Computed values

formula	symmetry	system	method	remark	result
VSi2 (vanadium disilicide)	No. 180	vacant Si site (Va_Si)	PBEsol + transition-state theory with r²SCAN vibrations	the same calculation in r2SCAN missed its lab check on diffusion in compounds	log10 D_defect (cm²/s) at 300 °C, in-plane (⊥ c) -7.6
Al(CH3CH(CH3)O)I(ads) → Al(CH3CH(CH3)O)(ads) + I(ads) on γ-TiAl(110) (Al termination)	-	-	rev-vdW-DF2	this method puts whole depositions too far uphill	Δ_rE for separately adsorbed species 0.71 eV
Ir(111) surface with a 1/4 ML (2×2) oxygen overlayer in fcc hollow sites	-	Cl atom (bonded to Si, and to Ir of the surface) of intact adsorbed SiCl4, at a coverage of 0.98/nm²	PBEsol ΔSCF on r²SCAN+rVV10 geometries	its lab check passed, but had no case like this; at best metastable, as a reacted form is lower	E_B(Cl 2p3/2) (E_F = 0, calibrated to one experimental line) 199.73 eV
α-cristobalite SiO2(101) with 2.4 OSiMe3 and 2.4 OH per nm²	-	surface C atom (bonded to 3 H, and to C of the adsorbate; 0.1 Å below the adsorbate-free surface's top heavy atom) beside reacted MeCHO (turned into C3H7O (with CH3 from the slab, on Si)), coverage 0.61 per nm²	PBEsol ΔSCF on r²SCAN+rVV10 geometries	its lab check passed, but had no case like this; one of several forms of this termination; other products may be lower	C 1s XPS binding energy referred to the vacuum level of the surface before adsorption and calibrated to a single measured peak 289.65 eV
am-In2O3	-	In atom (bonded to 5 O at 2.10 to 2.20 Å), undefected host, quenched structure no. 2	r2SCAN	such values missed their lab check, which had only other elements; a learned potential made the glass; the sign means little, as η is near 1	indium-115 quadrupolar coupling C_Q 195 MHz; EFG asymmetry parameter η 0.91
gas-phase reaction MoCl5(AsH3) → MoCl5 + AsH3	-	-	r²SCAN-D4//PBE0-D3(BJ)	this method missed its lab check	BDE_298 35.6 kJ/mol
H2O on freestanding 1L-MoS2	-	adsorbed without dissociation, 0.72/nm²	HSE06-D3//r²SCAN+rVV10	not checked against measurements	E_ads (negative for stable adsorption) -0.16 eV
ferroelectric orthorhombic hafnium oxide	-	N substitutional on O next to an Al substitutional on Hf (NO–AlHf), ground-state configuration in each charge state	HSE06	the supercell may bias an open shell's anisotropy; not checked against measurements	ΔE_form at ε_vol = -1.5% (hydrostatic), q = -1, E_F at VBM -23 meV; ΔE_form at ε_vol = +1.5% (hydrostatic), q = -1, E_F at VBM 11 meV; strain-induced shift in formation energy under -2% in-plane biaxial strain on (001), q = -1, E_F = E_VBM -154 meV; strain-induced shift in formation energy under +2% in-plane biaxial strain on (001), q = -1, E_F = E_VBM 1 meV; formation energy change ΔE_form at the VBM for defect charge -1 (uniaxial stress ∥ [100], -1% strain) -7 meV; formation energy change ΔE_form at the VBM for defect charge -1 (uniaxial stress ∥ [100], +1% strain) -8 meV
W(110) + 3.5 Br nm⁻² (terrace)	-	etch step *WBr3 + *Br → WBr4(g) (the W is an adatom, and takes Br from the terrace), 1.13 nm² slab cell	r²SCAN+rVV10	the initial surface has a lower form; the open-shell product is less sure	ΔE_ZPE for the reaction to the separated products -0.03 eV
diamond cubic silicon	No. 227	interstitial F atom next to a vacancy (F_i–Va_Si), charge -1, spin 1, about C3v symmetry, nucleus: Si with 4 Si at 2.35 to 2.36 Å, 3.89 Å from the atom with the most spin, mean of 3 alike	HSE06	-	Voronoi spin population of the atom 0.027 electrons; site-projected net spin of s character (PAW sphere) 0.003 electrons; N_p↑ − N_p↓ in the atom's PAW sphere 0.008 electrons; N_d↑ − N_d↓ in the atom's PAW sphere 0.001 electrons
tetragonal (P42/nmc) ZrO2	-	clamped to the polar phase's (011) plane at +1% biaxial strain, in its own lowest orientation	r²SCAN+rVV10	this method missed its lab check; functionals disagree widely	average clamped static dielectric constant 74.2; static permittivity normal to the film at fixed strain, with its fourfold axis in the film's plane 60.7; minimum principal value of the static relative permittivity tensor at fixed strain 17.5; middle principal static relative permittivity at fixed strain 60.7; largest principal static dielectric constant at fixed strain 144.4
amorphous In-Ga-Zn oxide (In:Ga:Zn = 3:1:1)	-	In atom (bonded to 6 O; 3.08 Å from the defect) at interstitial H (charge +1; as a hydroxyl; nearest metals Zn at 2.4 Å, In at 2.6 Å, Ga at 2.7 Å, In at 3.1 Å and In at 3.1 Å)	LAK on r²SCAN geometries	such values missed their lab check, which had only other elements; a learned potential made the glass	indium-115 quadrupolar coupling C_Q 269 MHz
the gas-phase dissociation CHF2O → HCOF + F	-	parent molecule: difluoromethoxy radical	PBE0-D3(BJ)//ωB97X-D3(BJ)	not checked against measurements	BDE at 0 K 1.25 eV
the gas-phase dissociative ionization e⁻ + BF3(thf) → BF3⁺ + THF + 2 e⁻	-	thf: tetrahydrofuran	ωB97M-V//ωB97X-D3(BJ)	not checked against measurements	minimum energy thermochemically required for the reaction at 0 K 15.95 eV
transfer of HN(CH3)2 from adsorbed Ta(HN(CH3)2)(NH2) onto the N-terminated ε-TaN(10-11) surface to leave adsorbed Ta(NH2)	-	-	rev-vdW-DF2	this method puts whole depositions too far uphill	Δ_rE for separately adsorbed species -0.23 eV
HfO2:Al (Pca2₁, 6.25% cation-site substitution, 1.56% of O sites vacant for charge balance)	-	(111) thin film, in-plane biaxial strain -1%, one Hf30Al2O63 quasirandom supercell, homogeneous ferroelectric switching with the path passing through the tetragonal polymorph	HSE06 on r²SCAN+rVV10 geometries	not checked against measurements; the tetragonal structure is distorted	polarization switching barrier 35.8 meV per formula unit
alpha-gallium oxide	-	interstitial As atom (As_i), using elemental reference phases for the atomic chemical potentials	rev-vdW-DF2 with HSE06 band edges	a lower state may be missing; an unsure finite-size correction; not checked against measurements	energy of defect formation with the Fermi level at the gap centre 3.11 eV; stable charge state q at midgap E_F 3 e
an interstitial N2 molecule in amorphous Ga-Zn oxide (Ga:Zn = 1:2)	-	at a site beside a void where it rests at charge 0 as an N2 molecule, with N bonded to no metal, and N bonded to no metal, Fermi level at the conduction band minimum, against N2 gas	HSE06 (relaxed in HSE06)	a learned potential made the glass; not checked against measurements; without dispersion; one site in one model	defect formation energy E^f[X^q] for q = 0 0.24 eV
tungsten-doped β-Ga2O3 (C2/m) at a doping level of 6.3×10²⁰ cm⁻³ (1.67% of the gallium sites)	-	periodic array of neutral dopants, site beside 6 O, at the undoped r2SCAN lattice, site symmetry m	r2SCAN	the same calculation in HSE06 missed its lab check; dopant states pin the Fermi level, so the carrier count is an estimate	Δm*_opt/m*_opt due to SOC (rigid-band undoped host, same electron count) 0.0 %
amorphous InGaZnO4 of low density (5.24 g/cm³)	-	O atom (of a hydroxyl; neighbours Zn at 1.95 Å (which has 4 O), In at 2.19 Å (6 O); H at 0.963 Å; 0.96 Å from the defect) at interstitial H (charge -1; as a hydroxyl; nearest metals Zn at 2.5 Å, Ga at 2.7 Å, In at 2.9 Å, Ga at 3.3 Å and Ga at 3.6 Å)	r2SCAN	such values missed their lab check; a learned potential made the glass; metals trap two of the electrons, and in HSE06 such forms are almost never as stable as charge +1; includes a lasting rearrangement of the glass	¹⁷O C_Q -7.43 MHz; EFG asymmetry parameter η 0.85
Si2N2O (disilicon dinitride oxide)	No. 36	vacant Si site next to a F substitutional on O (VSi–FO), ground-state configuration in each charge state	HSE06	the supercell may bias an open shell's anisotropy; not checked against measurements	ΔE_form at ε_vol = -1.5% (hydrostatic), q = -2, E_F at VBM 104 meV; ΔE_form at ε_vol = +1.5% (hydrostatic), q = -2, E_F at VBM -120 meV; strain-induced shift in formation energy under -2% in-plane biaxial strain on (001), q = -2, E_F = E_VBM 330 meV; strain-induced shift in formation energy under +2% in-plane biaxial strain on (001), q = -2, E_F = E_VBM -473 meV; formation energy change ΔE_form at the VBM for defect charge -2 (uniaxial stress ∥ [100], -1% strain) 77 meV; formation energy change ΔE_form at the VBM for defect charge -2 (uniaxial stress ∥ [100], +1% strain) -101 meV
dissociation of adsorbed SiHOCH3 into SiOCH3* and H* on Si-terminated TaSi2(10-12)	-	-	RPBE//rev-vdW-DF2	not checked against measurements; the surface itself rearranges	Δ_rE for separately adsorbed species -0.20 eV
reaction of the silicon oxynitride model cluster Si(NHSiH3)(OSiH3)(OH)-NHSiH3 with aqueous HF2⁻ to break the Si–N bond	-	3 additional explicit water molecules, 1 M etchant, associative mechanism	LC-ωPBE-D3(BJ)/SMD//B3LYP-D4	this method missed its lab check	ΔG(TS3, Si–N cleavage) vs. separated reactants at 25 °C 18.3 kJ/mol; ΔG of the product complex vs. separated reactants (25 °C) -16.9 kJ/mol
the gas-phase dissociation Ru(C2Me2)(CO)3⁻ → Ru(CO)3⁻ + MeC≡CMe	-	C2Me2: 2-butyne	ωB97M-V//ωB97X-D3(BJ)	not checked against measurements	energy change on dissociation at 0 K 1.40 eV